- NaAgPbSe2 (space group P2/c, No. 13): BEEF-vdW hole mass (harmonic mean over directions) 0.630 m_e
- Y3PSb2 (space group I4/mmm, No. 139), (100) surface plane, thickness t = 4.2 Å: hybrid DFT (HSE06) (remark: doubtful: it includes the strain energy of another functional's geometry) surface energy 0.95 J/m2
- cesium hexachloroplumbate(IV) (Cs2PbCl6) (space group P-3m1, No. 164), (10-10) surface plane, thickness t = 6.3 Å: hybrid DFT (HSE06) ionization energy 7.27 eV
- Fe5O8 (space group C2/m, No. 12), (110) surface plane, thickness t = 14.3 Å: DFT-PBEsol density of states within about 0.2 eV of the Fermi level 0.619 states/eV per atom, spin polarisation near the Fermi level -84.47 %, largest spin moment on one atom 3.557 μB